transition-state theory on rev-vdW-DF2//r2SCAN+rVV10 predicts that the reaction N-H* + Hf(MeCp)2Me(OMe) → N-Hf(MeCp)2Me* + MeOH (Hf(MeCp)2Me(OMe) = methoxo(methyl)bis(methylcyclopentadienyl)hafnium) at a full inhibitor layer of butanal (bound by butanal → C4H8O*; 0.9 per nm²) on NH$_2$/NH-terminated amorphous Si$_3$N$_4$ (4.3 NH$_2$/nm², 4.3 NH/nm²) (lateral cell area 1.16 nm², under 10 Pa of gas) (remark: not checked against measurements; its edge-sharing tetrahedra may be unusually reactive; one patch of a glass that a learned potential made; the slab has a lower form; with estimated vibrations) has a lg(r$_{net}$ / s⁻¹) per site, competing pathways excluded, T = 150 °C of -7.8, a lg(r$_{net}$ / s⁻¹) per site, competing pathways excluded, T = 250 °C of -7.2 and a lg(r$_{net}$ / s⁻¹) per site, competing pathways excluded, T = 350 °C of -6.7.
r2SCAN meta-GGA predicts that sodium at an interstitial site (Na$_{\mathrm{i}}$) in diamond cubic Si (lowest formation energy configuration for each q) has a relaxation volume for q = +1, E$_F$ at the VBM of 14.9 Å³, a trace of the relaxation volume tensor for q = +1, E$_F$ at the CBM of 12.1 Å³, a linear strain dependence of the formation energy under in-plane biaxial tension on (001), defect charge +1, Fermi level pinned at the valence band edge of -114 meV/% and a formation energy change per unit tensile strain under [110] uniaxial stress, q = +1, E$_F$ at the valence band maximum of -54 meV/%.
RPBE-D3//r2SCAN+rVV10 gives MgCp2 adsorbed on Ge(100)-(2×1), with one Cl on each dimer atom (coverage 0.78 per nm², reacted: MgC10H10Cl (with Cl from the surface, on Cl and Ge), 4 Mg-C bonds opened) (remark: not checked against measurements; other products may be lower) an E$_{ads}$ for reactive adsorption from the gas phase (negative if exothermic) of -0.75 eV.
rev-vdW-DF2 on r2SCAN+rVV10 geometries gives one antimony atom on an unsupported 1T-phase HfS$_2$ monolayer with one sulfur vacancy on the upper side (remark: not checked against measurements; may not be converged) an E$_b$(top→bottom) through the sheet, referenced to the landing site of 4.09 eV and a penetration barrier from below, relative to the landing site of 1.80 eV.
rev-vdW-DF2 on r2SCAN+rVV10 geometries gives the reaction Ca-O + H2O → Ca-OH + H-O of one molecule with one Ca-O bond in amorphous CaMgSi$_2$O$_6$ network (at one 2.56 Å bond picked as typical, with the attacked Ca bonded to 7 O, and the leaving O to 1 Si, 1 Mg and 2 Ca at angles of 92°, 93° and 96° to the bond) (remark: the same calculation in r2SCAN+rVV10 missed its lab check on reaction energies; a learned potential made the glass; other bonds change too; the search is unsure in glasses with a metal; the molecule falls apart with no barrier) a reaction energy ΔE referenced to the isolated molecule and the bare glass, negative if favorable of 0.42 eV.
HSE06 on r2SCAN geometries gives slip by 1/3[2$\bar{1}$$\bar{1}$0] on the (0001) plane in ZnS (P6$_3$mc) (shuffle set) (remark: not checked against measurements) an unstable stacking fault energy γ$_{usf}$ with in-plane relaxation also allowed of 855 mJ/m².
DFT-LDA gives Ge-doped tetragonal HfO$_2$ (P42/nmc) with 18.8% of the cation sites substituted (fully relaxed, single Hf$_{26}$Ge$_6$O$_{64}$ SQS) (remark: not checked against measurements; the tetragonal cell is distorted, and is tetragonal only on average) a direction-averaged optical permittivity of 5.04.
PBEsol on r2SCAN+rVV10 geometries gives TiO$_2$ in the rutile structure ((101) film strained 50% of the way to the lattice of RhO2, space group P21/c, the ideal rutile cell's axes) (remark: not checked against measurements) a mean Born effective charge Z*$_{aa}$ of Ti of 6.41 e, an avg. Ti Born effective charge (BEC, bb component) of 6.27 e, a mean Z*$_{cc}$(Ti) of 7.62 e, a mean Born effective charge Z*$_{aa}$ of O of -3.20 e, an avg. O Born effective charge (BEC, bb component) of -3.14 e and a mean Z*$_{cc}$(O) of -3.81 e.
scalar-relativistic Hartree-Fock predicts that the sulfur–zirconium neutral-atom pair in isolation (lowest-energy electronic solution found, head-on encounter, energy as E$_{CM}$) (remark: not checked against measurements) has an apsis of the collision at 1 eV of 1.768 Å, an apsis of the collision at 3 eV of 1.699 Å, an apsis of the collision at 10 eV of 1.548 Å, an apsis of the collision at 30 eV of 1.329 Å, an apsis of the collision at 100 eV of 1.044 Å and an apsis of the collision at 300 eV of 0.787 Å.
HSE06 on r2SCAN geometries predicts that an In atom (neighbours O at 2.14, 2.19, 2.19, 2.19, 2.21 and 2.22 Å; nearest metal Zn at 3.28 Å; 3.43 Å from the defect) at interstitial H (charge 0; as H on metal; nearest metals Zn at 1.8 Å, In at 2.0 Å, Zn at 3.1 Å, In at 3.1 Å and Zn at 3.1 Å) in amorphous multicomponent oxide with In, Ga and Zn cations in a mole ratio of 4:2:3 (remark: a learned potential made the glass; the structure isn't a minimum in HSE06; this form is never the stable one in HSE06) has an integrated s spin density within the atom's PAW sphere of -0.002 electrons, a p spin population ρ$_p$ inside the atom's PAW sphere of -0.002 electrons and an atomic d spin population ρ$_d$ within the PAW radius of 0.000 electrons.
DFT (PBEsol) predicts that polar orthorhombic (Pca21) ZrO$_2$ with Sc on 12.5% of the cation sites and F on 6.25% of the anion sites (mechanically free, single Zr$_{28}$Sc$_4$O$_{60}$F$_4$ SQS, monodomain, long axis as 1, polarization as 3, sign of P taken from the fluorite reference) (remark: not checked against measurements) has a piezoelectric charge constant d33 of -1.8 pm/V, a piezoelectric charge constant d31 of -2.3 pm/V, a piezoelectric charge constant d32 of -3.0 pm/V, a piezoelectric charge constant d15 of -3.6 pm/V, a piezoelectric charge constant d24 of 8.1 pm/V and an effective piezoelectric coefficient d33,f of a clamped film along c of -3.50 pm/V.
rev-vdW-DF2 predicts that the band of the O-H stretch of hydrogen-bonded OH bonded to two Al (one mode per cell) at the reacting site after the step O-HfCl3* + H2O → O-HfCl2(OH)* + HCl (earlier: HfCl4 binds at O-H and loses Cl as HCl) on hydroxylated α-Al$_2$O$_3$(0001) surface with 15.3 bridging OH groups per nm² (cell covering 1.4 square nanometres) (remark: the product may have lower forms) has a mean bond length ⟨r⟩ of the stretching bonds of 0.979 Å.
DLPNO-CCSD(T)/CBS//B3LYP-D4 plus ωB97M-V/SMD solvation with no outer waters gives the aqueous equilibrium [In(H2O)6]³⁺ + CN⁻ ⇌ [In(CN)(H2O)6]²⁺ (ligand, in any protonation state: cyanide) (remark: the same calculation in ωB97M-V/SMD missed its lab check; the method's mean absolute error on like measurements is 9.5 log units) a log K for binding at 25 °C of 13.3.
HSE06 on r2SCAN geometries predicts that a Ga atom (neighbours O at 1.82, 1.83 and 1.84 Å; nearest metal Ga at 2.99 Å; 1.98 Å from the defect) with the most spin in its sphere at an O vacancy (charge +1; the missing O was bonded to 3 Ga; nearest metals Ga at 2.0 Å, Ga at 2.1 Å, Ga at 2.4 Å, Ga at 2.8 Å and Ga at 3.3 Å) in In-Ga-O in the amorphous phase (In:Ga at. ratio 1:2) (remark: a learned potential made the glass; this form is never the stable one in HSE06) has an integrated s spin density within the atom's PAW sphere of 0.079 electrons, a p spin population ρ$_p$ inside the atom's PAW sphere of 0.087 electrons and an atomic d spin population ρ$_d$ within the PAW radius of 0.012 electrons.
r2SCAN with semicore states predicts that an O atom (bonded to 1 In, 1 Ga and 1 Zn at 1.83 to 2.10 Å) in amorphous multicomponent oxide with In, Ga and Zn cations in a mole ratio of 3:1:1 (defect-free, melt-quenched sample 1) (remark: such values missed their lab check; a learned potential made the glass) has a C_Q (e²qQ/h) of ¹⁷O of 4.34 MHz.
r2SCAN meta-GGA gives polar orthorhombic (space group No. 29) Hf$_{0.5}$Zr$_{0.5}$O$_2$ co-substituted with Y (6.25% of cation sites) and Gd (6.25% of cation sites) plus compensating O-site vacancies (3.12% of O sites) (mechanically free, single Hf$_{14}$Zr$_{14}$Y$_2$Gd$_2$O$_{62}$ SQS, monodomain, long axis as 1, polarization as 3, sign of P taken from the fluorite reference) (remark: not checked against measurements) an elastic tensor component C$_{44}$ of 74 GPa, an elastic tensor component C$_{55}$ of 60 GPa and an elastic tensor component C$_{66}$ of 97 GPa.
ωB97M-V//ωB97X-D3(BJ) gives gaseous HfH2Cl2 (name: dichlorodihydridohafnium) (remark: not checked against measurements) a vertical ionization energy of 11.29 eV, a first adiabatic ionization energy (cation relaxes to a rearranged structure) of 9.21 eV, a vertical electron affinity of 0.68 eV, an adiabatic electron affinity (EA_a) of 0.89 eV and a VDE of the anion of 1.48 eV.
HSE06 on r2SCAN geometries predicts that an O atom (bonded to 3 Zn at 1.81 to 1.89 Å) in amorphous Ga-Zn oxide (Ga:Zn = 1:2) (defect-free, quenched sample 1) (remark: such values missed their lab check; a learned potential made the glass) has a C_Q (e²qQ/h) of ¹⁷O of 2.98 MHz.
optB88-vdW//r2SCAN+rVV10 gives the reaction MoCl5 → MoCl4* + Cl* at a full inhibitor layer of butanethiol (bound by BuSH → C4H9S* + ½ H2; 5.7 per nm²) on bare Ru(0001) (1.57 nm² cell) (remark: not checked against measurements; the inhibitors move aside, over an unknown barrier) a reaction energy before product desorption, relative to the separated reactants of -1.18 eV.
r2SCAN+rVV10 gives a slab model of the orthorhombic Pca21 Hf$_{0.5}$Zr$_{0.5}$O$_2$ (010) surface (free-standing, 6 cation layers) (polar axis c, Hf and Zr in alternate planes, in-plane lattice relaxed, with areas as cut, bare) (remark: this method missed its lab check) a percent change in the distance between cation planes 1 and 2 with respect to the bulk (counting inward from each surface and averaging the two) of -3.5 %, a percent change in the distance between cation planes 2 and 3 with respect to the bulk (counting inward from each surface and averaging the two) of 0.2 % and a percent change in the distance between cation planes 3 and 4 with respect to the bulk (counting inward from each surface and averaging the two) of -0.8 %.
rev-vdW-DF2//r2SCAN+rVV10 gives the reaction HF(g) → F(surface) + 1/2 H2(g) on initially bare CoSi2(111), ending in a Si-Co-Si trilayer, after adsorbing 0.9 F per nm² (simulation cell with a 1.10 nm² cross-section parallel to the surface) (remark: not checked against measurements) a coverage-averaged reaction energy, 0 → this coverage of -1.05 eV.
r2SCAN+rVV10 gives Hf(OiPr)4 adsorbed on bare W(110) (0.67 intact molecules per nm²) a Q$_{Bader}$(adsorbate), net of -0.55 e and a ΔΦ$_{ads}$ of -1.55 eV.
LDA on rescaled PBEsol geometries predicts that the step along [01-1] (that of faces tilted towards (111)) on the (211) surface of Mo (Im-3m) (unreconstructed, one layer high, from the vicinal (322) surface with terraces 9.0 Å wide) (remark: rough, as it depends on the slab's thickness; such dipoles came out smaller than the few measured ones) has a step dipole moment per repeat unit (positive when it reduces the work function) of 0.120 D.
rev-vdW-DF2 predicts that loss of one H atom from adsorbed TaHBr$_4$ to the surface, forming TaBr$_4$* and H*, on Al-terminated Al$_3$Ta(110) (remark: this method puts whole depositions too far uphill) has a Δ$_r$E for separately adsorbed species of 0.02 eV.
transition-state theory on HSE06-D3(BJ)//r2SCAN+rVV10 gives the reaction C2H5* + H* → C2H6(g) (recombinative desorption) at two neighbouring top atoms (Ga-C2H5 and Ga-H) on GaN(0001) with co-adsorbed H on surrounding sites (three-quarters of the surface atoms H-terminated, A = 1.05 nm² per cell) (remark: r2SCAN+rVV10 missed its lab check on barriers) a log k (base 10, s⁻¹), 700 °C of 0.5, a log k (base 10, s⁻¹), 900 °C of 2.7 and a log k (base 10, s⁻¹), 1100 °C of 4.3.
transition-state theory on RPBE with r2SCAN+rVV10's prefactor gives a single Cu adatom at an A step (with a square microfacet), with Ta in every second site of its edge, of Cu(111) (remark: the same calculation in r2SCAN+rVV10 missed its lab check on barriers; the added element's arrangement is assumed; the prefactor is assumed, and may be tenfold off; only a scale, as the barrier is under 3 kT) a rate constant k(250 °C) per path for descent of the step by the exchange mechanism of 1.1e+11 s⁻¹ and a rate constant k(400 °C) per path for descent of the step by the exchange mechanism of 2.1e+11 s⁻¹.
harmonic transition-state theory on RPBE//rev-vdW-DF2 predicts that the conversion of surface-bound SiCl$_2$N(C(CH$_3$)(NCH(CH$_3$)$_2$))(CH(CH$_3$)$_2$) to surface-bound SiClN(C(CH$_3$)(NCH(CH$_3$)$_2$))(CH(CH$_3$)$_2$) plus one chlorine adatom on the nickel/silicon-terminated (111) face of NiSi (remark: the surface itself rearranges; the barrier may be too low, as DFT didn't follow the whole path) has a log10 of the site-normalized backward rate constant in s⁻¹ at unit coverages, 300 °C of 2.9.
r2SCAN with a full core hole gives an O atom (neighbours Ga at 1.87 Å (which has 5 O), Zn at 1.94 Å (4 O), In at 2.19 Å (6 O)) in amorphous In-Ga-Zn oxide (In:Ga:Zn = 2:2:1) (defect-free, quenched sample 4, 1 eV broadening, energy scale calibrated to ZnO's measured peak) (remark: not checked against measurements; a learned potential made the glass) an O K-edge absorption intensity at the top of peak 1 of 2 (as a cross section) of 0.83 Mb and an O K-edge XAS intensity at the top of peak 2 of 2 (as a cross section) of 0.80 Mb.
ωB97M-V/SMD//B3LYP-D4 gives the first intermediate (INT1) of H$_3$PO$_4$-promoted hydrolytic Si–N scission in the SiN_x model cluster Si(NH$_2$)$_3$-NHSi(NH$_2$)$_3$ in water (3 further explicit waters, etchant at 1 mol/L, associative path; at this point: adduct) a Wiberg bond order between the central Si and the leaving N of 0.68, a central Si atomic charge (IAO) of 1.71 e, a leaving-nitrogen IAO charge of -1.20 e and a Wiberg bond order of the new Si–O bond of 0.42.
r2SCAN on r2SCAN+rVV10 geometries predicts that a slab model of the orthorhombic Pca21 Hf$_{0.5}$Zr$_{0.5}$O$_2$ (100) surface (free-standing, 6 cation layers) (polar axis c, Hf and Zr in alternate planes, 1×2 cell, bare, doped with 1 La for Hf and 1 interstitial H per 51 Å² cell, dopants in the second cation layer at the face with the lower vacuum level before doping) (remark: the same calculation in r2SCAN+rVV10 missed its lab check; includes a move of the H to the surface) has an energy of segregation from the slab's innermost layers (negative when energetically favourable) of -0.943 eV per La.
r2SCAN+rVV10 predicts that adsorbed CHF$_3$ on 4H-SiC(0001):OH with every surface Si site bearing one OH (1.02 intact molecules per nm²) (remark: not checked against measurements; an idealized termination) has an adsorption energy (negative if bound) of -0.26 eV.
ωB97X-D3(BJ) gives the gas-phase reaction Cu(dmap)2 + H → Cu(CH$_3$N(CH$_2$)CH$_2$CH(CH$_3$)O)(dmap) + H$_2$ (dmap: 1-dimethylamino-2-propoxide) an entropy of reaction at 298 K and 1 bar of 14.5 J/(mol K) and a ΣZPE(products) − ΣZPE(reactants) of -4.8 kJ/mol.